Simulation summary

crystal  symmetry  case  functional  adsorption energy of O by RPBE [eV]  adsorption energy of CO by RPBE [eV]  adsorption energy of O less that of CO by RPBE [eV]
MnNi15Cu4  P-1  (001) surface  RPBE  0.13  -1.53  1.66